{"compound": "Mg15PdHf16N32", "space_group": "I-4m2", "method": "DFT (r2SCAN)", "shear modulus of elasticity [GPa]": 151, "Young's modulus [GPa]": 362}
{"compound": "BeCd2InLiMgS6", "space_group": "P2/m, No. 10", "method": "r²SCAN+rVV10", "shear modulus of elasticity [GPa]": 15, "Young's modulus [GPa]": 39}
{"compound": "rock-salt BrLi", "method": "r²SCAN+rVV10", "shear modulus of elasticity [GPa]": 20, "Young's modulus [GPa]": 49, "measured": "shear modulus 14.7 GPa (rock salt, 300 K, Hill average of single-crystal elastic constants, ultrasonic pulse), Young's modulus 37.67 GPa (NaCl structure, polycrystal, 298 K, Voigt-Reuss-Hill average of single-crystal constants, from single-crystal elastic constants)"}
{"compound": "BaHLuO2", "space_group": "Imma, No. 74", "method": "DFT (r2SCAN)", "shear modulus of elasticity [GPa]": 50, "Young's modulus [GPa]": 127}
{"compound": "Hf2KS4", "space_group": "P2_1/m, No. 11", "method": "DFT (r2SCAN)", "shear modulus of elasticity [GPa]": 23, "Young's modulus [GPa]": 59}
{"compound": "CoNi2W", "space_group": "I4/mmm, No. 139", "method": "DFT (r2SCAN)", "shear modulus of elasticity [GPa]": 106, "Young's modulus [GPa]": 280}
{"compound": "CeCmO4", "space_group": "R-3m, No. 166", "method": "DFT (r2SCAN)", "shear modulus of elasticity [GPa]": 37, "Young's modulus [GPa]": 104}
{"compound": "C2Re2V", "space_group": "P6_3/mmc, No. 194", "method": "DFT (r2SCAN)", "shear modulus of elasticity [GPa]": 227, "Young's modulus [GPa]": 564}
{"compound": "HfLi6N6Zr2", "space_group": "P-31m, No. 162", "method": "DFT (r2SCAN)", "shear modulus of elasticity [GPa]": 124, "Young's modulus [GPa]": 289}
{"compound": "ordered YbTe0.8S0.2", "space_group": "R-3m, No. 166", "method": "r²SCAN+rVV10", "shear modulus of elasticity [GPa]": 36, "Young's modulus [GPa]": 86}
{"compound": "ordered Mg0.5Zn0.5As", "space_group": "C2/m, No. 12", "method": "r²SCAN+rVV10", "shear modulus of elasticity [GPa]": 30, "Young's modulus [GPa]": 78}
{"compound": "As12TcW5", "space_group": "P1, No. 1", "method": "DFT (r2SCAN)", "shear modulus of elasticity [GPa]": 91, "Young's modulus [GPa]": 229}
{"compound": "AgBiTe2", "space_group": "R-3m, No. 166", "method": "r²SCAN+rVV10", "shear modulus of elasticity [GPa]": 21, "Young's modulus [GPa]": 57}
{"compound": "GeO32TiW7Y7", "space_group": "P1, No. 1", "method": "r²SCAN+U", "shear modulus of elasticity [GPa]": 68, "Young's modulus [GPa]": 177}
{"compound": "InO2Ta", "space_group": "P6_3/mmc, No. 194", "method": "r²SCAN+rVV10", "shear modulus of elasticity [GPa]": 68, "Young's modulus [GPa]": 173}
{"compound": "PbSb2O6-type SrSb2O6", "space_group": "P-31m", "method": "DFT (r2SCAN)", "shear modulus of elasticity [GPa]": 50, "Young's modulus [GPa]": 129}
{"compound": "ilmenite-type MnGeO3", "space_group": "R-3", "method": "r²SCAN+U", "shear modulus of elasticity [GPa]": 70, "Young's modulus [GPa]": 186}
{"compound": "Na2O2Pt", "space_group": "Immm, No. 71", "method": "DFT (r2SCAN)", "shear modulus of elasticity [GPa]": 31, "Young's modulus [GPa]": 83}
{"compound": "AcInPd", "space_group": "P-62m, No. 189", "method": "DFT (PBEsol)", "shear modulus of elasticity [GPa]": 28, "Young's modulus [GPa]": 75}
{"compound": "BiCsHf2S6", "space_group": "Pnma, No. 62", "method": "r²SCAN+rVV10", "shear modulus of elasticity [GPa]": 18, "Young's modulus [GPa]": 45}
{"compound": "Ca5N6Ti2", "space_group": "C2/m, No. 12", "method": "DFT (r2SCAN)", "shear modulus of elasticity [GPa]": 47, "Young's modulus [GPa]": 119}
{"compound": "Ba8Bi4IrO20Rh3", "space_group": "P1, No. 1", "method": "r²SCAN+rVV10", "shear modulus of elasticity [GPa]": 42, "Young's modulus [GPa]": 108}
{"compound": "KIr2ZnGe2", "space_group": "P4/nmm", "method": "r²SCAN+rVV10", "shear modulus of elasticity [GPa]": 16, "Young's modulus [GPa]": 43}
{"compound": "Hf2Li6MgN8Zr2", "space_group": "R-3m, No. 166", "method": "DFT (r2SCAN)", "shear modulus of elasticity [GPa]": 127, "Young's modulus [GPa]": 298}